Task: estimate the r²SCAN+rVV10 result for a film of MgAl2O4 (111) (Fd-3m) on FeP2 (001) (Pnnm), fit 2.
Answer: shortest interatomic distance across the interface 1.76 Å and interface dipole barrier -4.14 eV

Q: What does r²SCAN+rVV10 give for a film of Ba3P2O8 (0001) (R-3m) on Ba3V2O8 (0001) (R-3m)?
A: The W_sep is 1.29 J/m2, the shortest interatomic distance across the interface is 2.81 Å and the interface dipole barrier is 0.00414 eV.